compound	space group	case	method	remark	result
an adatom of N on free-standing monolayer 1T-HfS2	-	-	r2SCAN+rVV10	the same atoms are lower as another defect; such values missed their lab check	(0/+1) donor level above the valence band 0.27 eV; (0/+1) donor level below the conduction band 1.35 eV; ε(+1/0) vs. vacuum -6.43 eV; (−1/0) acceptor level above the valence band 1.22 eV; (−1/0) acceptor level below the conduction band 0.41 eV; ε(0/-1) vs. vacuum -5.49 eV
monoclinic As$_{2}$Se$_{3}$	C2/m	W interstitial	HSE06	a lower state may be missing; spin-orbit coupling matters here, and is left out; less sure for a partly filled d or f shell; this method missed its lab check	(+2/+4) transition level above the valence band 0.52 eV; (+2/+4) transition level below the conduction band 0.50 eV; (0/+2) transition level above the valence band 0.61 eV; (0/+2) transition level below the conduction band 0.41 eV
Cr_N defect in a freestanding h-BN monolayer	-	-	r2SCAN+rVV10	such values missed their lab check	(+1/+2) double donor level above the valence band -1.35 eV; ε(+2/+1) vs. vacuum -7.39 eV; (0/+1) donor level above the valence band 1.08 eV; ε(+1/0) vs. vacuum -4.96 eV; (−1/0) acceptor level above the valence band 3.95 eV; ε(0/-1) vs. vacuum -2.09 eV
added Sr atom in a-SiO$_{2}$	-	averaged over the lowest-energy site in each cell	r²SCAN	not checked against measurements; a learned potential made the glass	(0/+2) transition level above the valence band 4.10 eV
diamond cubic Si	Fd$\bar{3}$m	defect pair of a H interstitial and a monovacancy, ground-state configuration in each charge state	HSE06	the spin is unsure	(−1/0) acceptor level above the valence band 0.80 eV; rate of change with pressure of E$_{T}$ − E$_{V}$ for the (0/-1) level 12 meV/GPa; pressure coefficient of the energy separation from the (0/-1) level up to the CBM -30 meV/GPa
Pb2ZrTiO6	R3m	W on Zr's site	DD-RSH-CAM	spin-orbit coupling matters here, and is left out; less sure for a partly filled d or f shell	(+1/+2) double donor level above the valence band 3.15 eV; (+1/+2) double donor level below the conduction band 1.24 eV; (0/+1) donor level above the valence band 3.43 eV; (0/+1) donor level below the conduction band 0.96 eV
in-plane V_S–V_S divacancy in free-standing monolayer 1T-SnS$_{2}$	-	-	r2SCAN+rVV10 with spin–orbit coupling	the same atoms are lower as another defect; such values missed their lab check	(0/+1) donor level above the valence band 1.22 eV; (0/+1) donor level below the conduction band 0.73 eV; ε(+1/0) vs. vacuum -5.89 eV; (−1/0) acceptor level above the valence band 2.11 eV; (−1/0) acceptor level below the conduction band -0.16 eV; ε(0/-1) vs. vacuum -5.00 eV
ferroelectric LiTaO3	R3c	B on Ta's site	G0W0@r2SCAN + r2SCAN relaxation energies	the carriers may be the host's own; a charge may not be stable; the host's gap is unsure; the carriers probably lie mostly on the host's atoms; a doubtful quasiparticle; not converged with the cell's size; not checked against measurements	(+3/+4) transition level above the valence band 0.01 eV